Computed values

With r²SCAN, we obtain for a Ga atom (bonded to 4 O; 3.86 Å from the defect) at interstitial H (charge -1; as H on metal; nearest metals Ga at 1.6 Å, Zn at 2.0 Å, Ga at 3.1 Å, Zn at 3.1 Å and Zn at 3.2 Å) in amorphous Ga-Zn oxide (Ga:Zn = 5:1) (remark: such values missed their lab check; a learned potential made the glass; usually not the lowest form at this charge; includes a lasting rearrangement of the glass) a C_Q (e²qQ/h) of ⁷¹Ga of 22.7 MHz and an EFG asymmetry parameter η of 0.74.